Simulation summary

AuCuGe₂ (P3̄m1) / DFT-LDA / DOS within ~0.2 eV of EF: 0.355 states/eV per atom / avg. Fermi velocity vF: 9.914 10⁵ m/s
SrCaZrMnO₆ (Pmmm) / GGA-PBEsol (remark: doubtful) / DOS within ~0.2 eV of EF: 0.056 states/eV per atom / spin polarisation near the Fermi level: 99.81 %
NaGa₃Al (P6/mmm) / r²SCAN (remark: doubtful) / DOS within ~0.2 eV of EF: 0.323 states/eV per atom
Hf₃Nb₂C₅ (R3̄m), +2.4% biaxial strain in the (0001) plane / DFT-LDA / DOS within ~0.2 eV of EF: 0.272 states/eV per atom / E_strain: 23.84 meV/atom / mean biaxial stress (tension positive): 13.44 GPa
TiPtSi2 (Pmma) / revPBE / DOS within ~0.2 eV of EF: 0.516 states/eV per atom
Th₂Ag (I4/mcm), on the lattice of Th2In / r²SCAN / DOS within ~0.2 eV of EF: 1.340 states/eV per atom
TaTi3Si4 (Pmmm) / GGA-PBE / DOS within ~0.2 eV of EF: 0.622 states/eV per atom
AgIn (P4/mmm), started as P4/mmm / PBEsol+SOC / DOS within ~0.2 eV of EF: 0.334 states/eV per atom / avg. Fermi velocity vF: 12.29 10⁵ m/s
Ta₃Nb₂C₅ (R3̄m), +2% uniaxial strain along [11-20] / LDA (VWN) / DOS within ~0.2 eV of EF: 0.340 states/eV per atom
MoAl3 (I4/mmm) / GGA-PBEsol / DOS within ~0.2 eV of EF: 0.777 states/eV per atom / avg. Fermi velocity vF: 3.032 10⁵ m/s / elastic stiffness coefficient c11: 166.6 GPa / elastic stiffness coefficient c12: 187.6 GPa / elastic stiffness coefficient c13: 84.19 GPa / elastic stiffness coefficient c33: 268.7 GPa
Ag₂PdPbO₄ (I4̄m2), at 3 GPa / GGA-PBEsol / DOS within ~0.2 eV of EF: 0.433 states/eV per atom
Y4IrCuZn2 (R-3m) / r2SCAN+SOC / DOS within ~0.2 eV of EF: 0.480 states/eV per atom